Task: estimate the Stillinger-Weber (force field) result for CdHgSeTe [P3m1] (remark: without LO-TO splitting).
Answer: highest Γ-point phonon frequency 223 1/cm

Q: What does DFT (PBEsol) give for MoSn2 [P6222, No. 180] (remark: without LO-TO splitting)?
A: The highest Γ-point phonon frequency is 214 1/cm.